We ran GGA-PBEsol on Li2Ba2Cd3Sn3 (space group Cm) and found that its D(E) averaged from about 0.2 eV below to about 0.2 eV above EF is 0.463 states/eV per atom. When Sr2ZrHfO6 (space group P4mm) is calculated with MACE-MPA-0 (machine-learned potential), the Voigt–Reuss–Hill shear modulus is 61.27 GPa, the E_VRH is 160.7 GPa, the ΔE relative to P4/mmm is -2.19 meV per atom, the νH is 0.311, the polycrystalline longitudinal elastic wave velocity vl is 6.023 km/s and the shear sound speed (polycrystalline) is 3.152 km/s.